First-principles data

HSE gives Li6HfZr2N6 (space group P-31m) a calculated smallest direct band-gap energy Eg,dir of 3.44 eV and a calculated energy gap including spin-orbit interaction of 2.78 eV.
evGW0 predicts that (NO)2(S2O7) (space group C2/c) has a calculated bandgap energy of 5.01 eV.
GGA-PBEsol predicts that orthorhombic In2Pt3Hf3Sb (space group Imm2) has a calculated bandgap energy of 0.00 eV.
HSE predicts that cubic Sr3NaSiS3 (space group I-43m) has a calculated bandgap energy of 2.21 eV.
r²SCAN predicts that orthorhombic CoMg4LiF12 (space group P2_12_12) has a formation enthalpy of -3.38 eV per atom.
HSE gives orthorhombic Al4Ge3O12 (space group I222) a calculated smallest direct band-gap energy Eg,dir of 5.26 eV.
HSEsol gives orthorhombic Sn2Ge9Si2 (space group P222_1) a calculated smallest direct band-gap energy Eg,dir of 1.19 eV, a calculated energy gap including spin-orbit interaction of 1.14 eV, a calculated density of 5.05 g/cm^3 and an energy relative to the most stable decomposition products of 49 meV/atom.
r²SCAN predicts that the (01-1) face of triclinic FeGe16Si6O48P (space group P1) has a surface formation energy of 1.26 J/m².